{"compound": "Co4Pd3", "space_group": "I4/mmm", "system": "(105) surface", "method": "r2SCAN", "surface energy [J m-2]": 1.9}
{"compound": "cubic GaTa4Te4Se4", "space_group": "F-43m, no. 216", "method": "r2SCAN+rVV10, for the best-conducting or the mean polarisation", "energy of the lowest-lying plasmon mode for the most conducting or the mean polarization [eV]": 0.38}
{"compound": "M'-lutetium tantalate", "space_group": "P2/c, no. 13", "system": "temperature: 300", "method": "r2SCAN+U", "phonon thermal conductivity in the c direction at room temperature from the BTE with r2SCAN+U force constants [W/m·K]": 5.80}
{"compound": "orthorhombic BaMg2S3", "space_group": "Immm, no. 71", "method": "r2SCAN+rVV10", "volume [Å³ per atom]": 23}
{"compound": "monoclinic Ti4CuGa3Ge2", "space_group": "P2/m, no. 10", "method": "r2SCAN", "crystallographic density D_x [g/cc]": 6.69, "signed distance to the hull of all other phases (positive above) [meV per atom]": 121, "cohesive energy [eV/atom]": 4.33, "electronic DOS g(E_F) [per eV per atom]": 0.52}
{"compound": "CuAlP2S6", "space_group": "R3", "method": "r2SCAN+rVV10", "rigidity modulus [GPa]": 23, "elastic modulus (E) [GPa]": 57}
{"compound": "monoclinic CaMg3Zn", "space_group": "P21/m, no. 11", "method": "r2SCAN", "rigidity modulus [GPa]": 18, "elastic modulus (E) [GPa]": 47}
{"compound": "hexagonal TiVGaN (20-21)", "space_group": "P63mc, no. 186", "method": "PBEsol", "surface energy [J m-2]": 2.0}